1. α-Al2O3 [R-3c], N on O's site next to N on O's site, charge 0: r²SCAN Bader charge of Al (one atom 1.7 Å from the defect's centre) 2.48 e, Bader charge of Al (mean over 2 atoms 2.3 Å from the defect's centre) 2.50 e, Bader charge of Al (mean over 2 atoms 2.4 Å from the defect's centre) 2.49 e, Bader charge of O (one atom 2.4 Å from the defect's centre) -1.67 e, Bader charge of O (mean over 2 atoms 2.5 Å from the defect's centre) -1.67 e, Bader charge of O (one atom 2.6 Å from the defect's centre) -1.68 e